crystal & case & functional & remark & result \\
\hline
clean surface of amorphous InGaZnO$_4$ & etch step *In + *OH + HF(g) → *In-F + H2O(g) (HF turning OH into H2O, with its F going to In; once the site has reacted with 1 HF), periodic surface cell, 1.16 nm² in area & r2SCAN+rVV10 & one patch of a glass that a learned potential made & In-F separation at the saddle point (bond formed in the reaction) 2.18 Å; O-H separation at the saddle point (bond formed in the reaction) 1.28 Å; fluorine-hydrogen distance in the transition-state geometry, for the bond that breaks 1.08 Å; oxygen-indium distance in the transition-state geometry, for the bond that breaks 2.57 Å; oxygen-gallium distance in the transition-state geometry, for the bond that breaks 1.88 Å; lower bound on the imaginary frequency of the transition state 123 cm⁻¹ \\
InP(100)-(2×2), ending in P dimers with one H each & etch step *In + *PH + HF(g) + NH3(g) → *In-F + *PH-H + NH3(g) (HF splitting its H-F bond over In and PH, with NH3 as the proton's relay), periodic surface cell, 1.39 nm² in area & r2SCAN+rVV10 & - & In-F separation at the saddle point (bond formed in the reaction) 2.13 Å; N-H separation at the saddle point (bond formed in the reaction) 1.02 Å; P-H separation at the saddle point (bond formed in the reaction) 1.75 Å; fluorine-hydrogen distance in the transition-state geometry, for the bond that breaks 2.18 Å; nitrogen-hydrogen distance in the transition-state geometry, for the bond that breaks 1.29 Å; lower bound on the imaginary frequency of the transition state 751 cm⁻¹ \\